First-principles data

Formula	System	Functional	Remark	Result
BN in the cubic F-43m structure with 3.12% of the N atoms replaced by Ge (2.7×10²¹ cm⁻³)	regular array of uncharged dopant atoms, r2SCAN-optimized cell of the undoped host, site point group 3m, spin-orbit effects omitted	TASK on r2SCAN geometries	not checked against measurements; another form is close in energy, and other methods may prefer it; other states lie between the host-like edges	theoretical change in the gap between the host-like VBM and CBM on doping 0.433 eV
InP (F-43m) with Ca on 6.25% of the In sites (1.2×10²¹ cm⁻³)	periodic array of neutral dopants, at the undoped r2SCAN+rVV10 lattice, no spin-orbit coupling	HSE06 on r2SCAN geometries	this method missed its lab check	theoretical change in the gap between the host-like VBM and CBM on doping 0.151 eV
β-Ga2O3 (space group C2/m) doped with 6.3×10²⁰ cm⁻³ Ti substituting for 1.67% of the Ga	neutral dopants periodically arranged on sites with 6-fold oxygen coordination, undoped lattice constants from r2SCAN, SOC omitted	TASK on r2SCAN geometries	the same calculation in HSE06 missed its lab check; other states lie between the host-like edges	theoretical change in the gap between the host-like VBM and CBM on doping 0.058 eV
crystalline InGaZnO4 (R3m) at a substitutional Mn doping level of 1.4×10²¹/cm³ (Ga-site fraction 11.1%)	Ga/Zn layer-ordered crystal, periodic neutral dopants, pristine r2SCAN cell, no SOC	TASK on r2SCAN geometries	not checked against measurements; other states lie between the host-like edges	theoretical change in the gap between the host-like VBM and CBM on doping 0.080 eV
4H polytype of SiC (P6₃mc) with cadmium substituted for 2.78% of its carbon atoms (1.3×10²¹ dopants per cm³)	periodic neutral impurity centers of 3m symmetry, hexagonal site with a first shell of 4 Si, pristine r2SCAN lattice vectors, non-SOC calculation	r²SCAN	not checked against measurements; another form is close in energy, and other methods may prefer it	theoretical change in the gap between the host-like VBM and CBM on doping 0.268 eV
Si3Ge (P-4m2) with Ti on 2.08% of the Si sites (7.5×10²⁰ cm⁻³)	ordered alloy, periodic array of neutral dopants, site beside 2 Si and 2 Ge, at the undoped r2SCAN lattice, no spin-orbit coupling	r²SCAN	the same calculation in HSE06 missed its lab check	theoretical change in the gap between the host-like VBM and CBM on doping 0.192 eV
hexagonal 2H-MoS2 (P63/mmc) with S sites 2.08% occupied by Te (7.7×10²⁰ dopants/cm³)	bulk layered material, ordered neutral dopants, lattice constants fixed at pristine r2SCAN+rVV10 values, SOC neglected	LAK on r2SCAN+rVV10 geometries	the same calculation in HSE06 missed its lab check	theoretical change in the gap between the host-like VBM and CBM on doping -0.032 eV
W-doped rutile GeO2 (P42/mnm) with 6.25% of the Ge sites substituted (2.2×10²¹ cm⁻³)	supercell with periodic neutral dopants, lattice constants from r2SCAN for the undoped host, mmm site, no spin-orbit	HSE06 on r2SCAN geometries	this method missed its lab check; another form is close in energy, and other methods may prefer it; other states lie between the host-like edges	theoretical change in the gap between the host-like VBM and CBM on doping 0.285 eV
In2O3 (Ia-3) with B on 6.25% of the In sites (1.9×10²¹ cm⁻³)	periodic array of neutral dopants, site beside 6 O, at the undoped r2SCAN lattice, site symmetry 1, no spin-orbit coupling	r²SCAN	the same calculation in HSE06 missed its lab check; another form is close in energy, and other methods may prefer it; other states lie between the host-like edges	theoretical change in the gap between the host-like VBM and CBM on doping 0.045 eV
Ti-doped rutile GeO2 (P42/mnm) with 4.17% of the Ge sites substituted (1.5×10²¹ cm⁻³)	neutral dopants in a periodic supercell, undoped r2SCAN lattice parameters, without SOC	r²SCAN	the same calculation in HSE06 missed its lab check	theoretical change in the gap between the host-like VBM and CBM on doping 0.185 eV
BAs (F-43m) with a substitutional silicon concentration of 2.3×10²¹ cm⁻³ (6.25% of the arsenic sublattice)	neutral dopants in a periodic supercell, undoped r2SCAN lattice parameters, without SOC	r²SCAN	the same calculation in HSE06 missed its lab check	theoretical change in the gap between the host-like VBM and CBM on doping -0.073 eV
wurtzite CdS (P63mc) with Br on 2.78% of the S sites (5.5×10²⁰ cm⁻³)	periodic array of neutral dopants, at the undoped r2SCAN+rVV10 lattice, no spin-orbit coupling	LAK on r2SCAN geometries	the same calculation in HSE06 missed its lab check	theoretical change in the gap between the host-like VBM and CBM on doping -0.014 eV
heavily Bi-doped Si3Ge (P-4m2) with 0.521% substitution on the Si sublattice (1.9×10²⁰ cm⁻³)	ordered (non-random) alloy, ordered array of neutral dopants, site adjacent to 2 Si and 2 Ge atoms, undoped-host r2SCAN cell, site point group C2v, SOC off	TASK on r2SCAN geometries	the same calculation in HSE06 missed its lab check; another form is close in energy, and other methods may prefer it	theoretical change in the gap between the host-like VBM and CBM on doping -0.017 eV
BN in the cubic F-43m structure with 1.56% of the B atoms replaced by Sn (1.3×10²¹ cm⁻³)	neutral dopants in a periodic supercell, undoped r2SCAN lattice parameters, without SOC	r²SCAN	the same calculation in HSE06 missed its lab check	theoretical change in the gap between the host-like VBM and CBM on doping -0.089 eV
ZnTe (F-43m) with a substitutional chlorine concentration of 1.1×10²¹ cm⁻³ (6.25% of the tellurium sublattice)	periodic doping, neutral charge state, lattice vectors held at pristine r2SCAN+rVV10 values, SOC off	TASK on r2SCAN geometries	the same calculation in HSE06 missed its lab check	theoretical change in the gap between the host-like VBM and CBM on doping -0.258 eV
Hg-substituted GaAs (F-43m, 3.12% Hg occupancy on the Ga site, 6.9×10²⁰ cm⁻³)	neutral dopants in a periodic supercell, undoped r2SCAN lattice parameters, without SOC	HSE06 on r2SCAN geometries	this method missed its lab check	theoretical change in the gap between the host-like VBM and CBM on doping -0.125 eV
GaAs (F-43m) with Y on 6.25% of the Ga sites (1.4×10²¹ cm⁻³)	periodic array of neutral dopants, at the undoped r2SCAN lattice, no spin-orbit coupling	TASK on r2SCAN geometries	the same calculation in HSE06 missed its lab check	theoretical change in the gap between the host-like VBM and CBM on doping 0.215 eV
wurtzite CdSe (P6₃mc) in which 1.39% of the Se sites hold Cl, a dopant density of 2.4×10²⁰ cm⁻³	periodic doping, neutral charge state, lattice vectors held at pristine r2SCAN+rVV10 values, SOC off	r²SCAN	the same calculation in HSE06 missed its lab check	theoretical change in the gap between the host-like VBM and CBM on doping -0.013 eV
2H-MoTe2:O (P63/mmc, 6.25% Te-site substitution, [O] = 1.6×10²¹ cm⁻³)	bulk layered material, ordered neutral dopants, lattice constants fixed at pristine r2SCAN+rVV10 values, SOC neglected	r2SCAN on r2SCAN+rVV10 geometries	the same calculation in HSE06 missed its lab check; other states lie between the host-like edges	theoretical change in the gap between the host-like VBM and CBM on doping -0.210 eV
O-substituted AlAs (F-43m, 1.56% O occupancy on the As site, 3.4×10²⁰ cm⁻³)	regular array of uncharged dopant atoms, r2SCAN-optimized cell of the undoped host, site point group 3m, spin-orbit effects omitted	r²SCAN	not checked against measurements; other states lie between the host-like edges	theoretical change in the gap between the host-like VBM and CBM on doping 0.043 eV
P63mc phase of GaN incorporating 1.2×10²¹ Sn atoms per cm³ in place of 2.78% of its N atoms	neutral dopants in a periodic supercell, undoped r2SCAN lattice parameters, without SOC	r²SCAN	not checked against measurements	theoretical change in the gap between the host-like VBM and CBM on doping 0.187 eV
Si-substituted BP (F-43m, 1.56% Si occupancy on the P site, 6.7×10²⁰ cm⁻³)	neutral dopants in a periodic supercell, undoped r2SCAN lattice parameters, without SOC	LAK on r2SCAN geometries	the same calculation in HSE06 missed its lab check	theoretical change in the gap between the host-like VBM and CBM on doping -0.077 eV
Zn2SnO4 (P4122) with Al on 6.25% of the Zn sites (1.5×10²¹ cm⁻³)	periodic array of neutral dopants, site beside 6 O, at the undoped r2SCAN lattice, site symmetry 2, no spin-orbit coupling	TASK on r2SCAN geometries	the same calculation in HSE06 missed its lab check	theoretical change in the gap between the host-like VBM and CBM on doping -0.033 eV
InP (F-43m) with a substitutional boron concentration of 1.2×10²¹ cm⁻³ (6.25% of the indium sublattice)	periodic doping, neutral charge state, lattice vectors held at pristine r2SCAN+rVV10 values, SOC off	HSE06 on r2SCAN geometries	this method missed its lab check	theoretical change in the gap between the host-like VBM and CBM on doping -0.225 eV
wurtzite CdSe (P63mc) with In on 2.78% of the Cd sites (4.9×10²⁰ cm⁻³)	periodic array of neutral dopants, at the undoped r2SCAN+rVV10 lattice, no spin-orbit coupling	TASK on r2SCAN geometries	the same calculation in HSE06 missed its lab check	theoretical change in the gap between the host-like VBM and CBM on doping -0.114 eV
4H-SiC (P63mc) doped with 3.8×10²⁰ cm⁻³ Bi (0.781% of the Si sublattice)	dopants: neutral and periodic, site: quasi-cubic, neighbors: 4 C, lattice: undoped r2SCAN, site symmetry: 3m, SOC: off	r²SCAN	not checked against measurements; another form is close in energy, and other methods may prefer it	theoretical change in the gap between the host-like VBM and CBM on doping -0.001 eV
Si3Ge (P-4m2) with Pb on 6.25% of the Ge sites (7.5×10²⁰ cm⁻³)	ordered alloy, periodic array of neutral dopants, at the undoped r2SCAN lattice, no spin-orbit coupling	HSE06 on r2SCAN geometries	this method missed its lab check	theoretical change in the gap between the host-like VBM and CBM on doping -0.101 eV
heavily Be-doped InAlP2 (P-4m2) with 6.25% substitution on the Al sublattice (6.8×10²⁰ cm⁻³)	ordered alloy, periodically repeated neutral dopants, lattice constants fixed at the undoped r2SCAN values, no SOC	TASK on r2SCAN geometries	the same calculation in HSE06 missed its lab check; the band edge that is followed isn't the host's outermost in this method	theoretical change in the gap between the host-like VBM and CBM on doping -0.013 eV
P63mc phase of ZnO incorporating 2.6×10²¹ Hf atoms per cm³ in place of 6.25% of its Zn atoms	regular array of uncharged dopant atoms, r2SCAN-optimized cell of the undoped host, site point group 3m, spin-orbit effects omitted	r²SCAN	the same calculation in HSE06 missed its lab check; another form is close in energy, and other methods may prefer it	theoretical change in the gap between the host-like VBM and CBM on doping -0.163 eV
InAlP2 (P-4m2) with Ge on 6.25% of the Al sites (6.8×10²⁰ cm⁻³)	ordered alloy, periodic array of neutral dopants, at the undoped r2SCAN lattice, no spin-orbit coupling	TASK on r2SCAN geometries	not checked against measurements; other states lie between the host-like edges; the band edge that is followed isn't the host's outermost in this method	theoretical change in the gap between the host-like VBM and CBM on doping -0.009 eV
InSb (F-43m) with Se on 6.25% of the Sb sites (9.0×10²⁰ cm⁻³)	periodic array of neutral dopants, at the undoped r2SCAN+rVV10 lattice, no spin-orbit coupling	r²SCAN	the same calculation in HSE06 missed its lab check; the doped cell's gap is inverted	theoretical change in the gap between the host-like VBM and CBM on doping -0.157 eV
3C-SiC:Mn (F-43m, [Mn] = 1.5×10²¹ cm⁻³, 3.12% of C sites)	neutral dopants in periodic images, cell of undoped host at r2SCAN, Cs, no SOC	HSE06 on r2SCAN geometries	not checked against measurements; another form is close in energy, and other methods may prefer it; other states lie between the host-like edges	theoretical change in the gap between the host-like VBM and CBM on doping 0.432 eV; theoretical doped-supercell band gap (filled to empty bands, sampled k-points) 0.589 eV